Simulation summary

Crystal	Space group	Functional	Remark	Result
tetragonal Nb₄TaSb₄	I4/m	r²SCAN	-	degree of elongation of the equilibrium particle shape 1.97; flatness of the minimum-surface-energy crystal shape 1; fractional area of the dominant set of symmetry-equivalent faces on the Wulff polyhedron 69 %; weighted surface energy of the Wulff shape 0.959 J/m²; 5 nm particle formation energy -0.171 eV atom⁻¹; equilibrium crystal shape (ECS) sphericity Ψ 0.84
rhombohedral Be₃YAs₃	R-3	r²SCAN+rVV10	-	degree of elongation of the equilibrium particle shape 1.05; flatness of the minimum-surface-energy crystal shape 1; fractional area of the dominant set of symmetry-equivalent faces on the Wulff polyhedron 58 %; weighted surface energy of the Wulff shape 0.742 J/m²; 5 nm particle formation energy -0.549 eV atom⁻¹; equilibrium crystal shape (ECS) sphericity Ψ 0.89
tetragonal Cd₄HgO₅	I4/m	r²SCAN	-	degree of elongation of the equilibrium particle shape 1.05; flatness of the minimum-surface-energy crystal shape 1; weighted surface energy of the Wulff shape 0.64 J/m²; 5 nm particle formation energy -0.972 eV atom⁻¹; equilibrium crystal shape (ECS) sphericity Ψ 0.81
Th3P4-type U₃As₄	I-43d	r²SCAN+rVV10	-	degree of elongation of the equilibrium particle shape 1; flatness of the minimum-surface-energy crystal shape 1; weighted surface energy of the Wulff shape 1.34 J/m²; 5 nm particle formation energy -0.819 eV atom⁻¹; equilibrium crystal shape (ECS) sphericity Ψ 0.98; area fraction of {100} facets in the Wulff shape 2.4 %
Cu2ZnSnSe4	I-42m	r²SCAN+rVV10	-	degree of elongation of the equilibrium particle shape 1; flatness of the minimum-surface-energy crystal shape 1.24; fractional area of the dominant set of symmetry-equivalent faces on the Wulff polyhedron 27 %; weighted surface energy of the Wulff shape 0.574 J/m²; 5 nm particle formation energy -0.355 eV atom⁻¹; equilibrium crystal shape (ECS) sphericity Ψ 0.95
tetragonal Au₂CdF₈	P4/mcc	r²SCAN	-	degree of elongation of the equilibrium particle shape 1; flatness of the minimum-surface-energy crystal shape 1.15; fractional area of the dominant set of symmetry-equivalent faces on the Wulff polyhedron 43 %; weighted surface energy of the Wulff shape 0.327 J/m²; 5 nm particle formation energy -1.540 eV atom⁻¹; equilibrium crystal shape (ECS) sphericity Ψ 0.89
TiV2B4	Immm	r²SCAN	-	degree of elongation of the equilibrium particle shape 1.07; flatness of the minimum-surface-energy crystal shape 1.02; fractional area of the dominant set of symmetry-equivalent faces on the Wulff polyhedron 50 %; weighted surface energy of the Wulff shape 3.56 J/m²; 5 nm particle formation energy -0.730 eV atom⁻¹; equilibrium crystal shape (ECS) sphericity Ψ 0.94
monoclinic In₅Pt₂Hf₄	P2/m	r²SCAN	-	degree of elongation of the equilibrium particle shape 1.12; flatness of the minimum-surface-energy crystal shape 1.14; fractional area of the dominant set of symmetry-equivalent faces on the Wulff polyhedron 17.5 %; weighted surface energy of the Wulff shape 1.27 J/m²; 5 nm particle formation energy -0.347 eV atom⁻¹; equilibrium crystal shape (ECS) sphericity Ψ 0.93
triclinic Ni₉CuO₁₀	P-1	r²SCAN	-	degree of elongation of the equilibrium particle shape 1.02; flatness of the minimum-surface-energy crystal shape 1.04; fractional area of the dominant set of symmetry-equivalent faces on the Wulff polyhedron 34.5 %; weighted surface energy of the Wulff shape 1.04 J/m²; 5 nm particle formation energy -1.017 eV atom⁻¹; equilibrium crystal shape (ECS) sphericity Ψ 0.81
Bi2O2Te	I4/mmm	r²SCAN+rVV10	-	degree of elongation of the equilibrium particle shape 1; flatness of the minimum-surface-energy crystal shape 1.07; fractional area of the dominant set of symmetry-equivalent faces on the Wulff polyhedron 30 %; weighted surface energy of the Wulff shape 0.611 J/m²; 5 nm particle formation energy -0.923 eV atom⁻¹; equilibrium crystal shape (ECS) sphericity Ψ 0.97
HfCoGa	P-62m	r²SCAN	-	degree of elongation of the equilibrium particle shape 1; flatness of the minimum-surface-energy crystal shape 1.05; fractional area of the dominant set of symmetry-equivalent faces on the Wulff polyhedron 45 %; weighted surface energy of the Wulff shape 2.097 J/m²; 5 nm particle formation energy -0.268 eV atom⁻¹; equilibrium crystal shape (ECS) sphericity Ψ 0.97
tetragonal Zr₅BN₄	I4/m	r²SCAN	-	degree of elongation of the equilibrium particle shape 1.02; flatness of the minimum-surface-energy crystal shape 1; weighted surface energy of the Wulff shape 1.619 J/m²; 5 nm particle formation energy -1.534 eV atom⁻¹; equilibrium crystal shape (ECS) sphericity Ψ 0.82
trigonal Nb₆KS₈	P-3	r²SCAN	-	degree of elongation of the equilibrium particle shape 1.09; flatness of the minimum-surface-energy crystal shape 1; fractional area of the dominant set of symmetry-equivalent faces on the Wulff polyhedron 32 %; weighted surface energy of the Wulff shape 1.005 J/m²; 5 nm particle formation energy -1.215 eV atom⁻¹; equilibrium crystal shape (ECS) sphericity Ψ 0.96
tetragonal PtSm₂BaO₅	P4/mbm	r²SCAN	-	degree of elongation of the equilibrium particle shape 1; flatness of the minimum-surface-energy crystal shape 1.07; weighted surface energy of the Wulff shape 1.40 J/m²; 5 nm particle formation energy -2.754 eV atom⁻¹
LaRhPt2	R-3m	r²SCAN	-	degree of elongation of the equilibrium particle shape 1; flatness of the minimum-surface-energy crystal shape 1.03; fractional area of the dominant set of symmetry-equivalent faces on the Wulff polyhedron 19 %; weighted surface energy of the Wulff shape 1.555 J/m²; 5 nm particle formation energy -0.665 eV atom⁻¹; equilibrium crystal shape (ECS) sphericity Ψ 0.98
orthorhombic Cd₃Y	Cmcm	r²SCAN+rVV10	-	degree of elongation of the equilibrium particle shape 1.04; flatness of the minimum-surface-energy crystal shape 1.05; fractional area of the dominant set of symmetry-equivalent faces on the Wulff polyhedron 29 %; weighted surface energy of the Wulff shape 1.10 J/m²; 5 nm particle formation energy -0.136 eV atom⁻¹; equilibrium crystal shape (ECS) sphericity Ψ 0.95
orthorhombic Sn₂Ti	Fddd	r²SCAN	-	degree of elongation of the equilibrium particle shape 1.05; flatness of the minimum-surface-energy crystal shape 1.18; fractional area of the dominant set of symmetry-equivalent faces on the Wulff polyhedron 32.7 %; weighted surface energy of the Wulff shape 0.93 J/m²; 5 nm particle formation energy -0.041 eV atom⁻¹; equilibrium crystal shape (ECS) sphericity Ψ 0.93
orthorhombic Al₄Cu₂LaSi	Pmm2	r²SCAN+rVV10	-	degree of elongation of the equilibrium particle shape 1.09; flatness of the minimum-surface-energy crystal shape 1.01; fractional area of the dominant set of symmetry-equivalent faces on the Wulff polyhedron 25 %; weighted surface energy of the Wulff shape 1.447 J/m²; 5 nm particle formation energy -0.160 eV atom⁻¹; equilibrium crystal shape (ECS) sphericity Ψ 0.96
tetragonal Tb₄P₃S	I4/mmm	r²SCAN+rVV10	-	degree of elongation of the equilibrium particle shape 1.03; flatness of the minimum-surface-energy crystal shape 1; weighted surface energy of the Wulff shape 0.98 J/m²; 5 nm particle formation energy -1.867 eV atom⁻¹; equilibrium crystal shape (ECS) sphericity Ψ 0.81; area fraction of {001} facets in the Wulff shape 32.6 %
orthorhombic La₆GeSb₂	Amm2	r²SCAN+rVV10	-	degree of elongation of the equilibrium particle shape 1.11; flatness of the minimum-surface-energy crystal shape 1.043; fractional area of the dominant set of symmetry-equivalent faces on the Wulff polyhedron 30 %; weighted surface energy of the Wulff shape 0.94 J/m²; 5 nm particle formation energy -0.733 eV atom⁻¹; equilibrium crystal shape (ECS) sphericity Ψ 0.95
orthorhombic CaVO3	Pnma	r²SCAN	-	degree of elongation of the equilibrium particle shape 1.02; flatness of the minimum-surface-energy crystal shape 1.13; fractional area of the dominant set of symmetry-equivalent faces on the Wulff polyhedron 30 %; weighted surface energy of the Wulff shape 1.09 J/m²; 5 nm particle formation energy -2.931 eV atom⁻¹
CrSb2	C2/c	r²SCAN	with most of the surface rearranged	degree of elongation of the equilibrium particle shape 1.14; flatness of the minimum-surface-energy crystal shape 1.125; fractional area of the dominant set of symmetry-equivalent faces on the Wulff polyhedron 32 %; weighted surface energy of the Wulff shape 0.51 J/m²; 5 nm particle formation energy 0.169 eV atom⁻¹; equilibrium crystal shape (ECS) sphericity Ψ 0.93
orthorhombic Mo₃Y₂Ge₄	Pnma	r²SCAN	-	degree of elongation of the equilibrium particle shape 1.04; flatness of the minimum-surface-energy crystal shape 1.021; fractional area of the dominant set of symmetry-equivalent faces on the Wulff polyhedron 20 %; weighted surface energy of the Wulff shape 1.59 J/m²; 5 nm particle formation energy -0.347 eV atom⁻¹; equilibrium crystal shape (ECS) sphericity Ψ 0.95
CuAu-ordered Ga2AsP	P-4m2	r²SCAN+rVV10	-	degree of elongation of the equilibrium particle shape 1.01; flatness of the minimum-surface-energy crystal shape 1; fractional area of the dominant set of symmetry-equivalent faces on the Wulff polyhedron 65 %; weighted surface energy of the Wulff shape 0.95 J/m²; 5 nm particle formation energy -0.304 eV atom⁻¹; equilibrium crystal shape (ECS) sphericity Ψ 0.92
hexagonal CuSmGe	P6₃/mmc	r²SCAN	-	degree of elongation of the equilibrium particle shape 1; flatness of the minimum-surface-energy crystal shape 1.155; weighted surface energy of the Wulff shape 1.29 J/m²; 5 nm particle formation energy -0.554 eV atom⁻¹; equilibrium crystal shape (ECS) sphericity Ψ 0.93
tetragonal SnGa₂CdAs₄	I-42m	r²SCAN+rVV10	-	degree of elongation of the equilibrium particle shape 1; flatness of the minimum-surface-energy crystal shape 1.02; fractional area of the dominant set of symmetry-equivalent faces on the Wulff polyhedron 44 %; weighted surface energy of the Wulff shape 0.756 J/m²; 5 nm particle formation energy -0.136 eV atom⁻¹; equilibrium crystal shape (ECS) sphericity Ψ 0.94
cubic Cr₄GeS₈	F-43m	r²SCAN	-	degree of elongation of the equilibrium particle shape 1; flatness of the minimum-surface-energy crystal shape 1; fractional area of the dominant set of symmetry-equivalent faces on the Wulff polyhedron 97 %; weighted surface energy of the Wulff shape 0.366 J/m²; 5 nm particle formation energy -0.816 eV atom⁻¹; equilibrium crystal shape (ECS) sphericity Ψ 0.82
Pt2Mo-type Ni₂V	-	r²SCAN	-	degree of elongation of the equilibrium particle shape 1.006; flatness of the minimum-surface-energy crystal shape 1.09; weighted surface energy of the Wulff shape 2.78 J/m²; 5 nm particle formation energy 0.019 eV atom⁻¹; equilibrium crystal shape (ECS) sphericity Ψ 0.94
tetragonal InCuSr₂O₃S	P4/nmm	r²SCAN	-	degree of elongation of the equilibrium particle shape 1.11; flatness of the minimum-surface-energy crystal shape 1; fractional area of the dominant set of symmetry-equivalent faces on the Wulff polyhedron 76 %; weighted surface energy of the Wulff shape 0.75 J/m²; 5 nm particle formation energy -1.949 eV atom⁻¹; equilibrium crystal shape (ECS) sphericity Ψ 0.90
Nb3Pd	Cmmm	r²SCAN	-	degree of elongation of the equilibrium particle shape 1; flatness of the minimum-surface-energy crystal shape 1.14; fractional area of the dominant set of symmetry-equivalent faces on the Wulff polyhedron 35 %; weighted surface energy of the Wulff shape 2.206 J/m²; 5 nm particle formation energy 0.124 eV atom⁻¹; equilibrium crystal shape (ECS) sphericity Ψ 0.95
hexagonal Pt₃Nb₅O	P6₃/mcm	r²SCAN	-	degree of elongation of the equilibrium particle shape 1; flatness of the minimum-surface-energy crystal shape 1.03; fractional area of the dominant set of symmetry-equivalent faces on the Wulff polyhedron 26 %; weighted surface energy of the Wulff shape 2.351 J/m²; 5 nm particle formation energy -0.683 eV atom⁻¹; equilibrium crystal shape (ECS) sphericity Ψ 0.98
Sc5As3	Pnma	r²SCAN	-	degree of elongation of the equilibrium particle shape 1.05; flatness of the minimum-surface-energy crystal shape 1.02; fractional area of the dominant set of symmetry-equivalent faces on the Wulff polyhedron 30 %; weighted surface energy of the Wulff shape 1.231 J/m²; 5 nm particle formation energy -1.053 eV atom⁻¹; equilibrium crystal shape (ECS) sphericity Ψ 0.95